First-principles data

Calculations on ZnCd7SeTe7 (Pmm2) with Stillinger-Weber (force field) yield a bulk modulus B_0 of 46 GPa.
Calculations on tetragonal Cd4MnS4Se (100) (I-4) (18.3 Å film) with GGA-PBEsol yield an electron affinity of 4.83 eV.
Calculations on Cs2Tl3IBr4 (Cm) with r²SCAN yield a mixing energy relative to Cs2Tl3I5 and Cs2Tl3Br5 in the C2/m structure of 4.744 meV atom⁻¹.
With MACE-MPA-0 (machine-learned potential), we obtain for hexagonal TbPdIn (P-62m) an atomic volume of 22.4 Å3/atom.
Calculations on monoclinic ordered Pb2SnSTe1.5Se0.5 (Cm) with GGA-PBEsol yield an enthalpy of formation of -0.41 eV atom⁻¹.
With r²SCAN, we obtain for tetragonal UCuBi2 (P4/nmm) (remark: not the ground state) a density of states within about 0.2 eV of the Fermi energy of 1.111 states/eV per atom, a near-E_F spin polarization of 76.87 % and a max. atomic spin moment m_s of 2.494 μB.
Calculations on rhombohedral ordered Sn0.6Ge0.4 (R3m) with r²SCAN yield an enthalpy of formation of 0.05 eV atom⁻¹.
With HSE, we obtain for substitutional Au on the Hg site in hexagonal Rb6HgS4 (P63mc) (1 in 4) a calculated largest energy gap near the Fermi level of 1.140 eV, a calculated gap between the highest occupied and lowest unoccupied levels of 0.746 eV, a M_tot per cell of 1 μB and a max. atomic spin moment m_s of 0.273 μB.
With SevenNet-0 (machine-learned potential), we obtain for a neutral Sn vacancy defect in monoclinic SnPtO4 (P2/m) (24-atom cell, from the pure elements) (remark: doubtful) an E_form of 7.69 eV.
Calculations on the (110) surface of HfTiAuCu (P4mm) (6.9 Å film) with r²SCAN yield a mean NN distance of 2.669 Å, a vertical distance between the film's topmost and bottommost nuclei of 4.712 Å and a separation of the closest pair of atoms of 2.609 Å.
With HSEsol, we obtain for tetragonal PtPd4Cu4 (001) (I4/mmm) (3.7 Å film) a density of states within about 0.2 eV of the Fermi energy of 0.564 states/eV per atom.
Calculations on substitutional Zr on the Sc site in cubic ScTiMn4 (F-43m) (1 in 4) with MACE-MPA-0 (machine-learned potential) yield a substitutional energy of -0.08 eV.